First-principles data

crystal; case; theory; remark; result
amorphous SiO2 with 4.1 OH per nm²; "reaction O-[C3H9Si]* + Si(NCO)4 → O-Si(NCO)3* + [C3H9Si]NCO at a full inhibitor layer of (dimethylamino)trimethylsilane (bound by SiMe3(NMe2) + H* → SiC3H9* + C2H7N; 2.8 per nm²), 1.45 nm² cell"; r2SCAN+rVV10; "an unconfirmed saddle; one patch of a glass that a learned potential made; the slab has a lower form"; "Bader charge on the reacting O atom in the transition state -1.67 e; Bader charge on the reacting N atom in the transition state -1.75 e"
amorphous HfO2 surface bearing 6.7 OH groups per nm²; "reaction O-H* + HfCl4 → O-HfCl3* + HCl at a full inhibitor layer of CF3C2H4SH (bound by CF3C2H4SH + OH* → C3H4SF3* + H2O; 3.3 per nm²), A = 1.19 nm² per cell"; ωB97M-V//r2SCAN+rVV10; "not checked against measurements; one patch of a glass that a learned potential made"; ΔE, separated reactants → adsorbed products -1.06 eV
bare TiN(100); "reaction Ru(tmm)(CO)3 → Ru(tmm)(CO)2* + CO* (Ru(tmm)(CO)3 = tricarbonyl(trimethylenemethane)ruthenium) at a full inhibitor layer of butanoic acid (bound by nPrCOOH → C4H7O2* + ½ H2; 5.6 per nm²), 1.78 nm² cell, gas at 10 Pa"; transition-state theory on rev-vdW-DF2//r2SCAN+rVV10; "not checked against measurements; from a constrained structure, not a true saddle; its electronic state is in doubt; with estimated vibrations"; "Arrhenius Ea of the reaction from the adsorbed state at 250 °C 5.00 eV; log10 of the surface reaction rate constant relative to the adsorbed state, k in s⁻¹, T = 250 °C -36.8"
clean (111) surface of copper; "reaction Cu-[C4H11Si]* + HfCl4 → Cu-HfCl3* + [C4H11Si]Cl at a full inhibitor layer of butylsilane (bound by SiH3(nBu) → SiC4H11* + ½ H2; 6.1 per nm²), less one molecule per cell,, surface cell area 1.48 nm², p = 10 Pa"; transition-state theory on optB88-vdW//r2SCAN+rVV10; "not checked against measurements; from a constrained structure, not a true saddle; with estimated vibrations"; "Arrhenius Ea of the reaction from the adsorbed state at 250 °C 2.49 eV; log10 of the surface reaction rate constant relative to the adsorbed state, k in s⁻¹, T = 250 °C -11.2; log10(k_rev/s⁻¹) at 250 °C 8.7; base-10 logarithm of the reactive sticking coefficient, 250 °C -22.6"
bare Ru(0001); "RuO4 adsorbed on a full inhibitor layer of butanoic acid (bound by nPrCOOH → C4H7O2* + ½ H2; 6.3 per nm²), 1.57 nm² cell"; transition-state theory on rev-vdW-DF2//r2SCAN+rVV10; "not checked against measurements; it binds more strongly between the inhibitors; the adsorbed precursor is ionized, so this holds only at about one per cell; with estimated vibrations"; "kB T² d ln k_des/dT for molecular desorption at 250 °C 0.60 eV; base-10 logarithm of the rate constant for desorption of the intact molecule in s⁻¹ at 150 °C 8.2; base-10 logarithm of the rate constant for desorption of the intact molecule in s⁻¹ at 250 °C 9.6; base-10 logarithm of the rate constant for desorption of the intact molecule in s⁻¹ at 350 °C 10.5"
bare W(110); "reaction Si(OH)(OtBu)3 → Si(OtBu)3* + OH* (Si(OH)(OtBu)3 = tris(tert-butoxy)(hydroxy)silane) at a full inhibitor layer of butanethiol (bound by BuSH → C4H9S* + ½ H2; 6.1 per nm²), less one molecule per cell,, 1.48 nm² cell, gas at 10 Pa"; transition-state theory on r2SCAN+rVV10; "not checked against measurements; a surface atom is drawn up, over an unknown barrier; from a constrained structure, not a true saddle; its electronic state is in doubt; the reference layer relaxed to a lower form; with estimated vibrations"; "log10 of the forward prefactor in s⁻¹ at 250 °C, with the adsorbed state as the initial state 11.5; log10 of the surface reaction rate constant relative to the adsorbed state, k in s⁻¹, T = 250 °C -58.8"